First-principles data

Crystal	Space group	Method	Formation energy from the elements [eV/atom]
SrIr2	P63/mmc	r2SCAN	-0.32
LaGaGe2O7	P21/c	r2SCAN	-2.38
Cu2FeTi3S8	R-3m	r2SCAN	-1.14
SrLaCuSe3	Pnma	r²SCAN+rVV10	-1.83
KLiPu2O4	Cmcm	r²SCAN+U	-2.87
Na2NpO2Cl4	C2/m	r2SCAN	-2.23
Ba2Zn3Bi4	Cmce	r²SCAN+rVV10	-0.51
Mg2Pd3Sb2	R3m	r2SCAN	-0.61
TiPt3	P63/mmc	r2SCAN	-0.91
Sr2Mn(PO4)(P2O7)	P21/c	r²SCAN+U	-2.85
Hg2SnBr2	R-3m	r²SCAN+rVV10	-0.36
C15H22AlNO	P-1	r²SCAN+rVV10	-0.11